Simulation summary

Within DFT (LDA), wurtzite InP (P63mc) is found to have a shear modulus (Hill average) of 33.17 GPa, a Young's modulus (Hill average) of 85.86 GPa and an energy relative to the zinc blende structure of 5.73 meV/atom. As measured, InP (F-43m) has a shear modulus of 34 GPa and a Young's modulus of 86 GPa.